{"formula": "r-BN", "case": "carriers: holes", "xc": "PBEsol, with HSE06's band energies", "remark": "not converged", "hole mobility μ_h along the most favorable axis, calculated with full matrix elements [cm² V⁻¹ s⁻¹]": 190, "ab-plane hole mobility μ_h for tetragonal, trigonal or hexagonal symmetry [cm² V⁻¹ s⁻¹]": 190, "hole momentum relaxation time [fs]": 67}
{"formula": "cadmium beryllium selenide CdBe5Se6", "sg": "P-4m2", "case": "carriers: holes", "xc": "PBEsol, with HSE06's band energies", "hole mobility μ_h along the most favorable axis, calculated with full matrix elements [cm² V⁻¹ s⁻¹]": 61, "ab-plane hole mobility μ_h for tetragonal, trigonal or hexagonal symmetry [cm² V⁻¹ s⁻¹]": 61, "mobility of holes in the c direction for tetragonal, trigonal or hexagonal symmetry [cm² V⁻¹ s⁻¹]": 43, "weighted hole mobility μ(m*_DOS/m_e)^(3/2) [cm² V⁻¹ s⁻¹]": 39, "hole momentum relaxation time [fs]": 31, "thermopower magnitude at a hole density of 10¹⁸ cm⁻³ from the same model [μV K⁻¹]": 440}
{"formula": "Bi2O2Se", "sg": "I4/mmm", "xc": "PBEsol, with HSE06's band energies", "hole mobility μ_h along the most favorable axis, calculated with full matrix elements [cm² V⁻¹ s⁻¹]": 31, "thermopower magnitude at a hole density of 10¹⁸ cm⁻³ from the same model [μV K⁻¹]": 600, "density of states effective mass m*_d of holes from HSE06 bands [m_e]": 3.44, "weighted hole mobility μ_w,h [cm² V⁻¹ s⁻¹]": 130, "ab-plane hole mobility μ_h for tetragonal, trigonal or hexagonal symmetry [cm² V⁻¹ s⁻¹]": 31}
{"formula": "zinc-blende BeSe", "sg": "F-43m", "case": "carriers: holes", "xc": "PBEsol, with HSE06's band energies", "hole mobility μ_h along the most favorable axis, calculated with full matrix elements [cm² V⁻¹ s⁻¹]": 260, "weighted hole mobility μ(m*_DOS/m_e)^(3/2) [cm² V⁻¹ s⁻¹]": 220, "hole momentum relaxation time [fs]": 84, "thermopower magnitude at a hole density of 10¹⁸ cm⁻³ from the same model [μV K⁻¹]": 430, "acoustic-phonon contribution to the hole resistivity, to the nearest 5% [%]": 25, "density of states effective mass m*_d of holes from HSE06 bands [m_e]": 0.90}
{"formula": "LiNbTcBi intermetallic", "sg": "F-43m", "case": "carriers: holes", "xc": "PBEsol, with HSE06's band energies", "hole mobility μ_h along the most favorable axis, calculated with full matrix elements [cm² V⁻¹ s⁻¹]": 250, "weighted hole mobility μ(m*_DOS/m_e)^(3/2) [cm² V⁻¹ s⁻¹]": 310, "hole momentum relaxation time [fs]": 67, "thermopower magnitude at a hole density of 10¹⁸ cm⁻³ from the same model [μV K⁻¹]": 480, "acoustic-phonon contribution to the hole resistivity, to the nearest 5% [%]": 25, "density of states effective mass m*_d of holes from HSE06 bands [m_e]": 1.15}
{"formula": "rubidium tin oxide Rb2Sn2O3", "sg": "I213", "case": "carriers: holes", "xc": "PBEsol, with HSE06's band energies", "hole mobility μ_h along the most favorable axis, calculated with full matrix elements [cm² V⁻¹ s⁻¹]": 120, "weighted hole mobility μ(m*_DOS/m_e)^(3/2) [cm² V⁻¹ s⁻¹]": 21, "hole momentum relaxation time [fs]": 22, "thermopower magnitude at a hole density of 10¹⁸ cm⁻³ from the same model [μV K⁻¹]": 320, "acoustic-phonon contribution to the hole resistivity, to the nearest 5% [%]": 0.00, "density of states effective mass m*_d of holes from HSE06 bands [m_e]": 0.31}
{"formula": "ZnSiN2", "sg": "I-42d", "case": "carriers: holes", "xc": "PBEsol, with HSE06's band energies", "hole mobility μ_h along the most favorable axis, calculated with full matrix elements [cm² V⁻¹ s⁻¹]": 49, "ab-plane hole mobility μ_h for tetragonal, trigonal or hexagonal symmetry [cm² V⁻¹ s⁻¹]": 49, "mobility of holes in the c direction for tetragonal, trigonal or hexagonal symmetry [cm² V⁻¹ s⁻¹]": 45, "weighted hole mobility μ(m*_DOS/m_e)^(3/2) [cm² V⁻¹ s⁻¹]": 230, "hole momentum relaxation time [fs]": 35, "thermopower magnitude at a hole density of 10¹⁸ cm⁻³ from the same model [μV K⁻¹]": 580}
{"formula": "BeGeN2", "sg": "P-4m2", "case": "carriers: holes", "xc": "PBEsol, with HSE06's band energies", "hole mobility μ_h along the most favorable axis, calculated with full matrix elements [cm² V⁻¹ s⁻¹]": 190, "ab-plane hole mobility μ_h for tetragonal, trigonal or hexagonal symmetry [cm² V⁻¹ s⁻¹]": 140, "mobility of holes in the c direction for tetragonal, trigonal or hexagonal symmetry [cm² V⁻¹ s⁻¹]": 190, "weighted hole mobility μ(m*_DOS/m_e)^(3/2) [cm² V⁻¹ s⁻¹]": 130, "hole momentum relaxation time [fs]": 75, "thermopower magnitude at a hole density of 10¹⁸ cm⁻³ from the same model [μV K⁻¹]": 460}
{"formula": "cadmium beryllium telluride CdBeTe2", "sg": "P-4m2", "case": "carriers: holes", "xc": "PBEsol, with HSE06's band energies", "hole mobility μ_h along the most favorable axis, calculated with full matrix elements [cm² V⁻¹ s⁻¹]": 330, "ab-plane hole mobility μ_h for tetragonal, trigonal or hexagonal symmetry [cm² V⁻¹ s⁻¹]": 330, "mobility of holes in the c direction for tetragonal, trigonal or hexagonal symmetry [cm² V⁻¹ s⁻¹]": 210, "weighted hole mobility μ(m*_DOS/m_e)^(3/2) [cm² V⁻¹ s⁻¹]": 45, "hole momentum relaxation time [fs]": 53, "thermopower magnitude at a hole density of 10¹⁸ cm⁻³ from the same model [μV K⁻¹]": 310}
{"formula": "thulium silver telluride TmAgTe2", "sg": "P3m1", "case": "carriers: holes", "xc": "PBEsol, with HSE06's band energies", "hole mobility μ_h along the most favorable axis, calculated with full matrix elements [cm² V⁻¹ s⁻¹]": 82, "ab-plane hole mobility μ_h for tetragonal, trigonal or hexagonal symmetry [cm² V⁻¹ s⁻¹]": 82, "mobility of holes in the c direction for tetragonal, trigonal or hexagonal symmetry [cm² V⁻¹ s⁻¹]": 63, "weighted hole mobility μ(m*_DOS/m_e)^(3/2) [cm² V⁻¹ s⁻¹]": 55, "hole momentum relaxation time [fs]": 20, "thermopower magnitude at a hole density of 10¹⁸ cm⁻³ from the same model [μV K⁻¹]": 450}
{"formula": "Bi2OSe2", "sg": "P4/nmm", "case": "carriers: holes", "xc": "PBEsol, with HSE06's band energies", "hole mobility μ_h along the most favorable axis, calculated with full matrix elements [cm² V⁻¹ s⁻¹]": 210, "ab-plane hole mobility μ_h for tetragonal, trigonal or hexagonal symmetry [cm² V⁻¹ s⁻¹]": 210, "mobility of holes in the c direction for tetragonal, trigonal or hexagonal symmetry [cm² V⁻¹ s⁻¹]": 2, "weighted hole mobility μ_w,h [cm² V⁻¹ s⁻¹]": 220, "hole momentum relaxation time [fs]": 26, "thermopower magnitude at a hole density of 10¹⁸ cm⁻³ from the same model [μV K⁻¹]": 500}
{"formula": "Zn5OS4", "sg": "I-4", "case": "carriers: holes", "xc": "PBEsol, with HSE06's band energies", "hole mobility μ_h along the most favorable axis, calculated with full matrix elements [cm² V⁻¹ s⁻¹]": 30, "ab-plane hole mobility μ_h for tetragonal, trigonal or hexagonal symmetry [cm² V⁻¹ s⁻¹]": 30, "mobility of holes in the c direction for tetragonal, trigonal or hexagonal symmetry [cm² V⁻¹ s⁻¹]": 28, "weighted hole mobility μ(m*_DOS/m_e)^(3/2) [cm² V⁻¹ s⁻¹]": 55, "hole momentum relaxation time [fs]": 19, "thermopower magnitude at a hole density of 10¹⁸ cm⁻³ from the same model [μV K⁻¹]": 540}
{"formula": "chalcopyrite-type CuPN2", "case": "carriers: holes", "xc": "PBEsol, with HSE06's band energies", "hole mobility μ_h along the most favorable axis, calculated with full matrix elements [cm² V⁻¹ s⁻¹]": 15, "ab-plane hole mobility μ_h for tetragonal, trigonal or hexagonal symmetry [cm² V⁻¹ s⁻¹]": 15, "mobility of holes in the c direction for tetragonal, trigonal or hexagonal symmetry [cm² V⁻¹ s⁻¹]": 10, "weighted hole mobility μ(m*_DOS/m_e)^(3/2) [cm² V⁻¹ s⁻¹]": 200, "hole momentum relaxation time [fs]": 20, "thermopower magnitude at a hole density of 10¹⁸ cm⁻³ from the same model [μV K⁻¹]": 670}
{"formula": "As4S3", "sg": "P21/m", "case": "carriers: holes", "xc": "PBEsol, with HSE06's band energies", "hole mobility μ_h along the most favorable axis, calculated with full matrix elements [cm² V⁻¹ s⁻¹]": 16, "weighted hole mobility μ(m*_DOS/m_e)^(3/2) [cm² V⁻¹ s⁻¹]": 55, "hole momentum relaxation time [fs]": 10, "thermopower magnitude at a hole density of 10¹⁸ cm⁻³ from the same model [μV K⁻¹]": 550, "acoustic-phonon contribution to the hole resistivity, to the nearest 5% [%]": 15, "density of states effective mass m*_d of holes from HSE06 bands [m_e]": 2.93}
{"formula": "CuBS2", "sg": "I-42d", "case": "carriers: holes", "xc": "PBEsol, with HSE06's band energies", "hole mobility μ_h along the most favorable axis, calculated with full matrix elements [cm² V⁻¹ s⁻¹]": 400, "ab-plane hole mobility μ_h for tetragonal, trigonal or hexagonal symmetry [cm² V⁻¹ s⁻¹]": 300, "mobility of holes in the c direction for tetragonal, trigonal or hexagonal symmetry [cm² V⁻¹ s⁻¹]": 400, "weighted hole mobility μ(m*_DOS/m_e)^(3/2) [cm² V⁻¹ s⁻¹]": 230, "hole momentum relaxation time [fs]": 160, "thermopower magnitude at a hole density of 10¹⁸ cm⁻³ from the same model [μV K⁻¹]": 420}
{"formula": "chalcopyrite CuBSe2", "case": "carriers: holes", "xc": "PBEsol, with HSE06's band energies", "hole mobility μ_h along the most favorable axis, calculated with full matrix elements [cm² V⁻¹ s⁻¹]": 1000, "ab-plane hole mobility μ_h for tetragonal, trigonal or hexagonal symmetry [cm² V⁻¹ s⁻¹]": 680, "mobility of holes in the c direction for tetragonal, trigonal or hexagonal symmetry [cm² V⁻¹ s⁻¹]": 1000, "weighted hole mobility μ(m*_DOS/m_e)^(3/2) [cm² V⁻¹ s⁻¹]": 340, "hole momentum relaxation time [fs]": 220, "thermopower magnitude at a hole density of 10¹⁸ cm⁻³ from the same model [μV K⁻¹]": 360}